Within PBEsol, La$_4$Cu (No. 87) is found to have an average volume per atom of 29.6 Å³/atom.
Within r2SCAN+U, 12R-Mn₃CeBa₄O₁₂ is found to have a crystallographic density D$_x$ of 6.19 g/cm3 and an energy relative to the most stable decomposition products of -9 meV per atom.
Zn$_4$TeSe$_3$ (No. 215) was studied in r2SCAN+rVV10, where its crystallographic density D$_x$ equals 5.46 g/cm3, its energy relative to the most stable decomposition products equals 20 meV per atom and its cohesive energy equals 2.90 eV/atom.
Within r2SCAN+rVV10, CaTh$_3$P$_4$ (No. 65) is found to have a crystallographic density D$_x$ of 7.11 g/cm3, an energy relative to the most stable decomposition products of 0 meV per atom, a cohesive energy of 6.11 eV/atom and a density of states at the Fermi energy of 0.37 per eV per atom.
Within HSE06+D3, stannite CuZn$_2$InS$_4$ is found to have a calculated bandgap of 2.20 eV.
MnGa2O4 (Fd-3m) was studied in r²SCAN, where its incompressibility equals 186 GPa.
Within HSE06, Zn$_2$Al$_2$S$_5$ (No. 5) is found to have a calculated E$_g$ (direct) of 4.05 eV, a crystallographic density D$_x$ of 3.03 g/cm3 and an energy relative to the most stable decomposition products of 31 meV per atom.
Within r²SCAN, SrCaGe (No. 62) is found to have a crystallographic density D$_x$ of 3.63 g/cm3, an energy relative to the most stable decomposition products of -32 meV per atom and a cohesive energy of 3.31 eV/atom.